Calculated properties

1. chlorine substituting for oxygen in amorphous In2O3, mean over sites, Fermi level at the conduction band minimum, against ½Cl2 and ½O2: DD-PBE0 (remark: a learned potential made the glass; not checked against measurements; some sites trap no further electrons) energy of formation for charge state +1 1.56 eV